Simulation summary

According to RPBE, a perfect crystal of fcc Cu (stretched perpendicular to the (111) plane at 0 K, zero lateral and shear strain, smallest unit cell, which cannot slip, positive values tensile) has a normal stress (at 30% strain) of 17.0 GPa.
According to RPBE, the Σ3 (111)[1-10] symmetric tilt grain boundary in fcc Ir (stretched perpendicular to the GB plane at 0 K, in-plane lattice parameters fixed, bicrystal of 12 sites, 2.7 Å minimum width, GBs 13 Å apart, energy cutoff of 450 eV, strain measured from the undoped bicrystal length, tension taken as positive) has a normal stress (at 0% strain) of 0.3 GPa, a normal stress (at 3% strain) of 16.7 GPa, a normal stress (at 6% strain) of 28.8 GPa, a normal stress (at 9% strain) of 37.2 GPa and a normal stress (at 12% strain) of 42.3 GPa.
According to RPBE, Zr substituting for Al at the Σ9 (221)[1-10] symmetric tilt grain boundary in CsCl-type NiAl (boundary area 0.25 nm² per zirconium atom, laterally clamped tension normal to the boundary at 0 K, bicrystal with 56 sites, least width 4.0 Å, boundary spacing 14 Å, clean bicrystal length as gauge length, tension counted positive) (remark: a lower structure of the boundary may exist) has a normal stress (at 0% strain) of -3.3 GPa, a normal stress (at 3% strain) of 3.2 GPa, a normal stress (at 6% strain) of 8.4 GPa, a normal stress (at 9% strain) of 12.2 GPa, a normal stress (at 12% strain) of 14.6 GPa and a normal stress (at 15% strain) of 16.0 GPa.
According to RPBE, Re substituting for Mo at the Σ5 (310)[001] symmetric tilt grain boundary in bcc Mo (one Re atom per 0.31 nm² of boundary, pulled along its normal at 0 K with the lateral lattice held, 52-site bicrystal 5.2 Å across at its narrowest with boundaries 13 Å apart, strain counted from the clean bicrystal's length, tension positive) (remark: not fully relaxed) has a normal stress (at 13.5% strain) of 17.0 GPa and a normal stress (at 15% strain) of 16.0 GPa.
According to DFT-PBEsol, an interstitial O segregant at a Σ9 symmetric tilt grain boundary in BCC W (boundary plane (114), tilt axis [1-10]) (boundary area 0.21 nm² per oxygen atom, laterally clamped tension normal to the boundary at 0 K, bicrystal with 34 sites, least width 4.5 Å, boundary spacing 13 Å, clean bicrystal length as gauge length, tension counted positive) has a normal stress (at 0% strain) of -6.9 GPa, a normal stress (at 3% strain) of 7.0 GPa, a normal stress (at 6% strain) of 18.0 GPa, a normal stress (at 9% strain) of 23.0 GPa, a normal stress (at 12% strain) of 27.3 GPa and a normal stress (at 15% strain) of 29.5 GPa.